LiAg₂PCl₆ in R3 (-2% biaxial strain in the (0001) plane) was studied in HSE06+D3, where its cell volume per atom equals 32.7 Å³ per atom.

Within SG4, AgZnNbO₄ in I4̄ (-0.75% biaxial strain in the (001) plane) is found to have a calculated min. direct gap of 2.527 eV.

cubic ScPb2TaO6 in Fm-3m was studied in r2SCAN+rVV10 (remark: doubtful: it includes the strain energy of another functional's geometry), where its E_f equals -2.69 eV atom⁻¹.

Within DFT (r2SCAN), SnSb₂O₆ in C2/c (-1.6% biaxial strain in the (001) plane) is found to have a strain-induced change in total energy of 5.400 meV atom⁻¹ and an average in-plane stress (tensile positive) of -4.004 GPa.

Pb₆Hg₂TeSSe₆ in I4mm was studied in DFT (LDA) (remark: doubtful: it includes the strain energy of another functional's geometry), where its E_f equals -0.44 eV atom⁻¹.

Within DFT-PBEsol, Al₃B₅P₅As₃ in P3m1 is found to have an average DOS within approximately ±0.4 eV of the Fermi level of 0.120 states/eV per atom.

Within DFT (r2SCAN), TiAlO3 in Pnma (-1.5% uniaxial strain along [010]) is found to have a largest local spin magnetic moment μ_spin of 0.922 μB, a strain-induced change in total energy of 1.518 meV atom⁻¹ and a uniaxial stress σ (positive in tension) of -3.562 GPa.

Ga2AlBN4 in P-6m2 was studied in SevenNet-0 (machine-learned potential) (remark: doubtful: it relaxed to a cell whose proportions differ from the given one's by over 8%), where its cell volume per atom equals 9.8 Å³ per atom.